DFT results

BaN2F [Pmmn] was studied in r²SCAN, where its shortest N–N distance equals 1.17 Å and its Ba–F nearest-neighbor distance equals 2.67 Å.
Within r²SCAN, monoclinic NiP4 [P2_1/c, no. 14] is found to have a shortest P–P distance of 2.21 Å and a Ni–P nearest-neighbor distance of 2.30 Å.
triclinic CH4O7P2Pu [P-1, no. 2] was studied in r2SCAN+rVV10, where its H–O nearest-neighbor distance equals 0.97 Å, its H–C nearest-neighbor distance equals 1.09 Å, its P–O nearest-neighbor distance equals 1.52 Å and its Pu–O nearest-neighbor distance equals 2.21 Å.
tetragonal La3Ag2Au [P4/mmm, no. 123] was studied in r²SCAN, where its La–Au nearest-neighbor distance equals 3.25 Å and its La–Ag nearest-neighbor distance equals 3.29 Å.